Simulation summary

baddeleyite-type hafnium oxide, Rh incorporated on the Hf sublattice, net spin 1 μB at charge -2 and 0 μB at charge -3, in a metastable form at charge -2 by HSE06 → mass-weighted displacement ΔQ between charge states -2 and -3 2.77 amu^½ Å, largest atomic displacement between the -2 and -3 charge states 0.21 Å
α-Al2O3 [R-3c], Pd on Al's site, net spin 2 μB at charge -1 and 1 μB at charge -2 by r2SCAN → mass-weighted displacement ΔQ between charge states -1 and -2 2.77 amu^½ Å, largest atomic displacement between the -1 and -2 charge states 0.23 Å
4H-silicon carbide, Pt incorporated on the Si sublattice, on the hexagonal site of Si, net spin 2 μB at charge 0 and 3 μB at charge -1 by HSE06 (remark: the spin is unsure) → mass-weighted displacement ΔQ between charge states 0 and -1 0.73 amu^½ Å, largest atomic displacement between the 0 and -1 charge states 0.07 Å
α-quartz SiO2 [P3221], interstitial F next to interstitial H, net spin 1 μB at charge +1 and 0 μB at charge 0, in a metastable form at charge +1 by HSE06 (remark: one charge would lose its carrier to a band) → mass-weighted displacement ΔQ between charge states +1 and 0 2.64 amu^½ Å, largest atomic displacement between the +1 and 0 charge states 0.24 Å
Si2N2O (disilicon dinitride oxide) [Cmc2_1], vacant N site, net spin 1 μB at charge 0 and 0 μB at charge -1 by DD-r2SCAN (remark: the same atoms are lower as another defect) → mass-weighted displacement ΔQ between charge states 0 and -1 2.12 amu^½ Å, largest atomic displacement between the 0 and -1 charge states 0.25 Å
diamond cubic silicon [Fd-3m], interstitial Y atom, net spin 2 μB at charge +1 and 3 μB at charge 0 by DD-r2SCAN (remark: the spin is unsure) → mass-weighted displacement ΔQ between charge states +1 and 0 0.80 amu^½ Å, largest atomic displacement between the +1 and 0 charge states 0.05 Å
InGaZnO4 (IGZO) [P2/m], defect pair of a vacant O site and Si incorporated on the Ga sublattice, with its cations ordered, on the O site with 2 Ga + 2 Zn neighbours at a mean 1.99 Å, net spin 1 μB at charge +2 and 0 μB at charge +1, in a metastable form at charge +2 by HISS (remark: one charge is never the lowest (negative U); the pair isn't bound at some charges) → mass-weighted displacement ΔQ between charge states +2 and +1 5.26 amu^½ Å, largest atomic displacement between the +2 and +1 charge states 0.33 Å
β-Si3N4 [P63/m], C on Si's site next to interstitial H, net spin 0 μB at charge -1 and 1 μB at charge -2 by HSE06 (remark: it has rearranged away from the named sites; one charge is never the lowest (negative U)) → mass-weighted displacement ΔQ between charge states -1 and -2 3.57 amu^½ Å, largest atomic displacement between the -1 and -2 charge states 0.64 Å